Calculated properties

HSE06 predicts that a two-dimensional structure of ordered Sn3Mg0.5Zn0.5O4 (biaxial strain ε∥ = +2%) (remark: doubtful) has an ionization energy of 5.37 eV.
HSE06@PBE predicts that a sheet of W2Se3S (-1% biaxial strain in its plane) has an ionization energy of 5.34 eV.
PBE predicts that a two-dimensional structure of Pb3Ge5S3Se5 (remark: doubtful) has an ionization energy of 5.02 eV.
r2SCAN predicts that a two-dimensional structure of ordered SnS0.5Se0.5 has an ionization energy of 4.38 eV.
PBE gives a two-dimensional structure of WTiMoS6 (tungsten titanium molybdenum sulfide) (εyy = +1%, other strain components zero, y in-plane and ⊥ shortest lattice vector) an ionization energy of 6.12 eV.
HSEsol gives a two-dimensional structure of SnSSe (remark: doubtful) an ionization energy of 6.98 eV.
PBE gives a two-dimensional structure of LiO4Br an ionization energy of 8.23 eV.
rSCAN predicts that a two-dimensional structure of ordered InTe0.5Se0.5 (biaxial strain ε∥ = -2%) (remark: doubtful) has an ionization energy of 5.55 eV.
HSE06@PBE predicts that a sheet of AgP2BiSe6 (-1.5% biaxial strain in its plane) (remark: doubtful) has an ionization energy of 6.29 eV.
revTPSS predicts that a sheet of InSbSTe2 (remark: doubtful) has an ionization energy of 5.86 eV.
LAK predicts that a sheet of InB2N3 (+3% uniaxial strain in its plane, at right angles to a shortest lattice vector) has an ionization energy of 5.31 eV.
PBE0@PBE predicts that a sheet of BiSbSe2Te (+1% biaxial strain in its plane) has an ionization energy of 6.33 eV.
TPSS predicts that a two-dimensional structure of titanium(IV) sulfide has an ionization energy of 5.83 eV.
RPBE predicts that a two-dimensional structure of GeSb2Se2Te2 (remark: doubtful) has an ionization energy of 5.58 eV.
LDA predicts that a sheet of WTeSe (remark: doubtful) has an ionization energy of 4.88 eV.
PBEsol predicts that a sheet of GaS has an ionization energy of 6.32 eV.